First-principles data

hybrid DFT (HSE06) gives CdGeK2Te4 [#121] a computed band gap of 1.1 eV.

hybrid DFT (HSE06) predicts that AuF6Sb [#225] has a computed band gap of 2.1 eV.

hybrid DFT (HSE06) gives C10H10F2S2 [#2] a computed band gap of 4.2 eV.

DFT (r2SCAN) gives IK2O6Pr [#225] (remark: 4f levels left out) a computed band gap of 3.1 eV.

DFT (r2SCAN) predicts that Li8OsO6 [P-1] has a computed band gap of 0.7 eV.

hybrid DFT (HSE06) gives C7H7LaN2O8 [#2] a computed band gap of 4.4 eV.

DFT (r2SCAN) predicts that Co6NiPd [#12] has a computed band gap of 0.0 eV.

hybrid DFT (HSE06) gives Li4CoGeO6 [C2] a computed band gap of 2.9 eV.